Q: What does HSE12 give for BaMgS2O8 (R-3) (+2.4% biaxial strain in the (10-10) plane)?
A: The calculated smallest direct gap is 8.541 eV.

Q: What does HSE06+D3(BJ) give for HgO (P3221) (+1.5% biaxial strain in the (11-20) plane)?
A: The lowest optical phonon at the zone centre (negative if imaginary) is 37.07 cm⁻¹.

Task: estimate the SevenNet-l3i5 (machine-learned potential) result for Cd4HgSeTe4 (R3m) (biaxial ε_∥ = -0.75%, (0001) plane).
Answer: energy relative to the unstrained cell 0.814 meV/atom and mean in-plane stress, positive in tension -0.499 GPa

Task: estimate the PBEsol result for Ge3Hf3N8 (R-3m) (biaxial ε_∥ = -3%, (11-20) plane).
Answer: energy relative to the unstrained cell 24.04 meV/atom and mean in-plane stress, positive in tension -10.69 GPa

Task: estimate the PBEsol result for Cd2Pb4S3Se3 (C2/m) (remark: doubtful).
Answer: mean electronic relative permittivity 16.44 and long-wavelength refractive index (mean over directions) 4.055

Q: What does PBEsol give for BaRh2As (R-3m)?
A: The density of states within about 0.2 eV of the Fermi level is 0.402 states/eV per atom, the mean Fermi velocity is 4.455 10⁵ m/s, the shear modulus (Hill average) is 22.47 GPa, the Young's modulus (Hill average) is 61.41 GPa, the elastic constant C11 is 153.8 GPa and the elastic constant C12 is 74.56 GPa.

Task: estimate the optB88-vdW result for TiMoHfC3 (P3m1).
Answer: volume 13.8 Å³ per atom

Q: What does vdW-DF give for HfO8Zr3 (P1)?
A: The electron effective mass is 1.56 electron masses.